Na2FeBr4 (Cmmm) (spins up-up-down) was studied in HLE17, where its largest on-site spin moment equals 3.548 μ_B.

Within HSE06, SnV$_3$O$_8$ (P2) ((100) biaxial strain, ε = +0.75%) is found to have a largest on-site spin moment of 1.050 μ_B.